Calculated properties

Q: What does DFT-HSE06 give for the (V_O + As_Si) complex in alpha-quartz SiO2 (most stable configuration of each charge state) (remark: the supercell may bias an open shell's anisotropy; it may have changed its form; not checked against measurements)?
A: The strain-induced shift in formation energy under +2% in-plane biaxial strain on (001), charge state q = 0 is -40 meV.